DFT results

bilayer of H-WSTe (S-W-Te from the bottom) on H-WSTe (Te-W-S from the bottom) in AbA BcB stacking, anion positions in capital letters, lowest atomic plane first by rev-vdW-DF2 (remark: not checked against measurements; sensitive to the choice of valence shells) -> vertical distance between the nearest atomic planes of adjacent layers 2.948 Å
two-layer ZrSSe on HfSe2 heterostructure in the AbC AcB stacking, with Se-Zr-S sequence from the bottom in the top layer, sites labeled bottom to top, uppercase for anions and lowercase for cations, strained to the same lattice parameter by rev-vdW-DF2 (remark: not checked against measurements; sensitive to the choice of valence shells) -> vertical distance between the nearest atomic planes of adjacent layers 3.091 Å
a bilayer of SnSSe (S-Sn-Se from the bottom) in AbC AbC stacking, sites lettered from the bottom, anions in capitals by rev-vdW-DF2 (remark: not checked against measurements; sensitive to the choice of valence shells) -> vertical distance between the nearest atomic planes of adjacent layers 2.907 Å
2L WGe2N4 (parallel, AbBcBbA BcCaCcB), anion positions in capital letters, lowest atomic plane first by LDA (remark: not checked against measurements) -> vertical distance between the nearest atomic planes of adjacent layers 2.846 Å, electrostatic potential of the top vacuum region relative to the bottom one 124.4 mV, interlayer shear mode (SM) frequency for rigid layers 14.6 cm⁻¹, ω_LBM (rigid layers) 22.2 cm⁻¹, average electrostatic potential at the top-layer atoms relative to the bottom-layer atoms 121.9 mV